Simulation summary

Calculations on Cu2HgSiSeTe3 in Cm (-3.6% uniaxial strain along [100], other dimensions held) with DFT-HSE06 yield a calculated Eg (direct) of 0.903 eV, a strain energy Es of 10.91 meV atom⁻¹ and a stress along the uniaxial loading direction (positive for tension) of -3.454 GPa.
With DFT-PBEsol, we obtain for ordered Sn0.3Si0.7 in I-4m2 (on the lattice of Ge3Si7) a lowest optical phonon frequency at Γ (imaginary shown as negative) of -41.50 cm⁻¹.